| crystal | symmetry | system | theory | softest optical mode frequency at q = 0 (negative if unstable) [1/cm] |
|---|---|---|---|---|
| TiZrCrN3 | I4mm | - | SevenNet-0 (machine-learned potential) | 112.9 |
| YScInN3 | P3m1 | +3.6% [11-20]/[0001] shear strain | DFT-PBE | 89.64 |